First-principles data

Task: estimate the r²SCAN result for a free-standing (110) slab, 5.08 nm thick, of AlIr (space group Pm3̄m, No. 221) (24-layer slab).
Answer: N(EF) 0.197 states/(eV atom)

Q: What does r²SCAN+rVV10 give for a perovskite (SrZrO₃)_8 cell with 1 Sr missing and Ta occupying 2 of the Zr positions (most favorable arrangement found, P1 symmetry, no external stress) (remark: not checked against measurements)?
A: The CN_eff(Zr) is 5.9, the max. Zr displacement from ideal site is 0.08 Å, the ⟨Ta–X⟩ bond length is 1.993 Å, the shortest bond distance involving tantalum is 1.960 Å, the CN_eff(Ta) is 6 and the max. Ta displacement from ideal site is 0.03 Å.

Q: What does r²SCAN give for an O atom (bonded to 1 In, 1 Ga and 1 Zn; 3.73 Å from the defect) at an O vacancy (charge 0; the missing O was bonded to 1 In and 2 Ga; nearest metals Ga at 1.8 Å, In at 1.8 Å, Ga at 2.6 Å, Ga at 3.3 Å and Ga at 3.3 Å) in amorphous In-Ga-Zn-O (In:Ga:Zn = 1:4:1) (remark: not checked against measurements; a learned potential made the glass; with the core hole its sign may differ)?
A: The initial-state O 1s core-level binding energy shift relative to the O average in the defect-free film is -0.34 eV and the initial-state chemical shift of the O 1s XPS binding energy from the same atom's defect-free value is 0.09 eV.

Q: What does r²SCAN+rVV10 give for a single Al adatom on Cu(111) under 3% of biaxial tension (remark: this method missed its lab check on metal adatoms)?
A: The Ead, free-atom reference (negative for exothermic adsorption) is -3.319 eV.

Q: What does harmonic transition-state theory on rev-vdW-DF2 give for the reaction Mo(CO)2(NO)* → Mo(CO)2* + NO* on Mo(110) (remark: this method missed its lab check on barriers; the barrier may be far too high, as the path may not begin at the reactant's lowest pose; no saddle, as the path falls straight to the products)?
A: The base-10 logarithm of the forward reaction rate constant in s⁻¹ at 200 °C is 5.7, the base-10 logarithm of the forward reaction rate constant in s⁻¹ at 300 °C is 6.9, the base-10 logarithm of the forward reaction rate constant in s⁻¹ at 400 °C is 7.7 and the log₁₀(k_−1/s⁻¹), reverse step, per site with θ = 1 for each reacting adsorbate, T = 300 °C is 7.4.

Q: What does HSE06 give for Pca2₁ Hf₀.₅Zr₀.₅O₂ with 6.25% Al on cation sites and 3.12% Cl on anion sites (zero stress, single Hf₁₅Zr₁₅Al₂O₆₂Cl₂ SQS, single domain, axis 1 ∥ long axis, axis 3 ∥ P (fluorite reference)) (remark: not checked against measurements)?
A: The piezoelectric stress constant e33 is -1.97 C/m², the piezoelectric stress constant e31 is -3.32 C/m², the piezoelectric stress constant e32 is -2.16 C/m², the piezoelectric stress constant e15 is -0.62 C/m² and the piezoelectric stress constant e24 is 0.26 C/m².

Q: What does RPBE//rev-vdW-DF2 give for Sc(Me-amd)3 adsorbed on Al/Sc-terminated Al3Sc(111) precovered with 15.3 Al per nm² (2.03 nm² cell, Me-amd: N,N'-dimethylacetamidinate) (remark: the same calculation in rev-vdW-DF2 missed its lab check on clean surfaces; the surface itself rearranges; the layer rearranges into a higher form than its reference, and a lower one may exist)?
A: The adsorption energy E_ads (negative = bound) is -0.30 eV.

Task: estimate the r²SCAN+rVV10//rev-vdW-DF2 result for the Ru(C₆H₆)(chd)* to Ru(cyclo[CCHCHCHCHCH])(chd)* + H* conversion on the (101̄5) surface of ruthenium precovered with 5.9 CO per nm² (1.69 nm² cell, chd: 1,3-cyclohexadiene) (remark: the same calculation in rev-vdW-DF2 missed its lab check on clean surfaces' barriers; any barrier to entering the layer is left out).
Answer: ETS − E(gas-phase reactant) -3.93 eV

Q: What does r²SCAN give for nitrogen on the oxygen site near the interface of a-Al₂O₃ on a-InGaZnO₄ (2.6 Å into the amorphous Al2O3 from interface 2, at a site bonded to 2 Al, Fermi level at the VBM of amorphous InGaZnO4, against N2 molecules and O2 molecules) (remark: one site in one model; not checked against measurements)?
A: The formation energy (q = 0) is 5.23 eV and the formation energy (q = -1) is 7.06 eV.

Task: estimate the LAK on r²SCAN geometries result for an O atom (bonded to 2 In and 1 Ga; 2.73 Å from the defect) at an O vacancy with one H 2.7 Å away (charge -1; as H on metal; the missing O was bonded to 4 In; the metals nearest to the vacant site are In at 1.9 Å, In at 2.3 Å, In at 2.6 Å, In at 2.7 Å and In at 2.8 Å) in amorphous In-Ga-Zn-O (In:Ga:Zn = 3:1:1) (remark: such values missed their lab check; a learned potential made the glass; it may ionize in a larger cell; metals trap two of the electrons, and in HSE06 such forms are almost never as stable as charge +1).
Answer: electric quadrupole coupling constant C_Q of the O-17 nucleus 5.05 MHz

Task: estimate the DD-RSH-CAM result for interstitial Ar in Ga7AlAs8 (space group F-43m) (an ordered alloy).
Answer: shortest Ar–Al bond length, q = 0 2.54 Å

Task: estimate the r²SCAN result for an In atom (neighbours O at 2.13, 2.16, 2.16, 2.24, 2.27 and 2.28 Å; nearest metal Ga at 2.94 Å; 1.95 Å from the defect) at an O vacancy (charge +2; the missing O was bonded to 2 In, 1 Ga and 1 Zn; nearest metals In at 1.9 Å, Ga at 2.0 Å, In at 2.6 Å, In at 2.9 Å and Zn at 3.2 Å) in amorphous In-Ga-Zn-O (In:Ga:Zn = 3:1:2) (remark: not checked against measurements; a learned potential made the glass; includes a lasting rearrangement of the glass; without the cell's charged background, about 0.2 eV higher per unit of positive charge; with the core hole its sign may differ).
Answer: initial-state In 1s core-level binding energy shift relative to the In average in the defect-free film 0.23 eV and initial-state chemical shift of the In 1s XPS binding energy from the same atom's defect-free value 0.48 eV

Q: What does r²SCAN-D4/SMD//B3LYP-D4 give for the splitting of the silicon model compound SiH(SiH₃)₂-SiH₃ at the Si-Si bond by the HF₂⁻ anion in water (2 additional explicit water molecules, 1 M etchant, associative mechanism) (remark: this method missed its lab check)?
A: The Gibbs free energy of the product complex relative to the separated reactants at 25 °C is -38.1 kJ mol⁻¹.

Q: What does PBEsol give for diffusion of interstitial manganese in zinc-blende Si₀.₅Ge₀.₅ (an ordered alloy, path: the lowest for long-range travel, charge 0) (remark: an unconfirmed saddle; not checked against measurements)?
A: The activation barrier for hopping is 0.60 eV, the migration volume (positive if pressure raises the barrier) is 5.3 Å³, the minimum ∂Em/∂ε_biax over orientations, (001) plane, tensile strain positive is -34 meV/%, the maximum ∂Em/∂ε_biax over orientations, (001) plane, tensile strain positive is -31 meV/%, the min. dE_m/dε over orientations (uniaxial stress ∥ [110], tensile ε > 0) is -21 meV/% and the (∂Em/∂ε)_max over orientations, uniaxial stress along [110], tension positive is -12 meV/%.

Q: What does transition-state theory on ωB97M-V//r²SCAN+rVV10 give for the reaction GeH4(g) + H* → GeH3* + H2(g) (exchange with a surface group; the molecule's H atom bonds to the surface group's H atom, and the rest of the molecule stays on the surface) at a surface Ga atom on H-passivated GaN(0001) (θ_H = 0.75 ML, cell area 1.05 nm²) (remark: not checked against measurements)?
A: The log₁₀ of the rate of crossing the barrier from the gas, per free site, in s⁻¹, at p = 1 Torr and T = 700 °C is -0.4, the log₁₀ of the rate of crossing the barrier from the gas, per free site, in s⁻¹, at p = 1 Torr and T = 900 °C is 0.3, the log₁₀ of the rate of crossing the barrier from the gas, per free site, in s⁻¹, at p = 1 Torr and T = 1100 °C is 0.8 and the log10 k (s⁻¹) for barrier crossing from the adsorbed state, 700 °C is 5.2.

Task: estimate the HSE06 result for Ca_Zr–Si_Zr in monoclinic ZrO₂ (charge -1, spin 1/2, about C1 symmetry, nucleus: O with 1 O at 2.13 Å and 3 Zr at 2.18 to 2.26 Å, with the most spin) (remark: this charge is never the stable one).
Answer: smallest-magnitude principal value of the ¹⁷O hyperfine tensor 30.9 MHz, ¹⁷O A-tensor eigenvalue of intermediate magnitude 32.5 MHz, ¹⁷O HFC principal value Aii (greatest in magnitude) -278 MHz and core-polarization contribution to the ¹⁷O isotropic hyperfine coupling constant 88.8 MHz